First-principles data

CoAlSi (P21/m) was studied in SevenNet-0 (machine-learned potential), where its formation energy per atom equals -0.54 eV per atom.

Within PBEsol, Co3PdSi4 (R3) is found to have a formation energy per atom of -0.61 eV per atom.

Within r2SCAN, Si4C3Ge (P-43m) (pressurized to 8 GPa) is found to have a unit cell dimension a of 4.591 Å, a density of 3.792 g cm⁻³, a ⟨d_NN⟩ of 1.964 Å, a distance from carbon to the closest atom in its first coordination shell of 1.935 Å, a longest C–neighbour distance in the first coordination sphere of 1.935 Å and a ΔV/V of -4.351 %.

Within r2SCAN, LiCdP (R-3m) (remark: doubtful) is found to have a m_e* of 0.15 mₑ.

Within PBEsol, SnCd3SeTe3 (R3m) is found to have a formation energy per atom of -0.33 eV per atom.

InAlBAs3 (Cm) was studied in PBE0, where its computed E_g (direct) equals 1.854 eV.

SbP3 (R3) was studied in PET-OMAD-S (machine-learned potential), where its average lattice thermal conductivity at room temperature equals 4.680 W/(m K), its phonon thermal conductivity perpendicular to the c-axis at room temperature equals 4.193 W/(m K), its lattice thermal conductivity in the c direction at room temperature equals 5.653 W/(m K) and its isotopically pure lattice thermal conductivity κ_pure at room temperature, averaged over x, y and z equals 4.686 W/(m K).

Within PBEsol, Mg3Zn2Se5 (I-4m2) is found to have a m_e* of 0.15 mₑ.

Within PBEsol, VFe2 (I4/mmm) (remark: doubtful) is found to have an average volume per atom of 11.4 Å3/atom.

CaIrB (P-6m2) was studied in N12, where its bulk modulus K equals 121 GPa.

Within r2SCAN, Zn3LaAl8 (P3m1) (lattice fixed to that of Mg3LaAl8) is found to have a ⟨d_NN⟩ of 2.736 Å and an avg. NN distance at the Zn site (16 neighbors) of 3.255 Å.

Within PBEsol, Hf3MoIr2 (Cmmm) is found to have a frequency of the lowest Γ-point optical mode (negative values denote imaginary frequencies) of 92.49 cm⁻¹.

Within PBEsol, Ni6Cu2C (Fm-3m) (on the lattice of Ni6Zn2C) is found to have an electronic density of states near the Fermi level (within about 0.2 eV) of 1.081 states/eV per atom.

Co3Rh (Pm-3m) (on the lattice of Ir3Rh) was studied in HSE06, where its computed energy gap equals 0.00 eV.

Experimentally, AlAs (F-43m) has a Grüneisen parameter of 0.66 (high-temperature value, thermal expansion). Within r2SCAN, AlAs (aluminum arsenide) (P4_2/mnm) (remark: doubtful) is found to have a heat-capacity-weighted average of the mode Grüneisen parameters at room temperature of 0.535.

MgZrTiO5 (Cmc21) was studied in PBEsol, where its shear modulus (VRH average) equals 64.81 GPa, its VRH Young's modulus equals 171.0 GPa, its highest Γ-point phonon frequency of the simulation cell equals 742.1 cm⁻¹, its formation energy referenced to the Cmcm phases of MgTi2O5 and MgZr2O5 equals 14.02 meV per atom, its isotropic Poisson ratio (VRH) equals 0.319 and its polycrystalline longitudinal sound velocity equals 7.714 km s⁻¹.